{"formula": "self-supporting (100)-cut sheet of tetragonal anatase (I41/amd) TiO₂ made up of 8 layers of cations", "case": "2×1 surface supercell (72 Å²), each surface carrying 3 additional O as peroxo species", "xc": "one-shot HSE06 on r²SCAN+rVV10 orbitals and geometries", "remark": "not checked against measurements; these methods wrongly put other TiO2 phases below rutile", "total energy minus the energies of bulk rutile (P42/mnm) and isolated O₂ at 0 K [meV per cation]": 283.8, "ΔE_bulk of the parent crystal vs. rutile (P42/mnm) [meV per cation]": -90.5}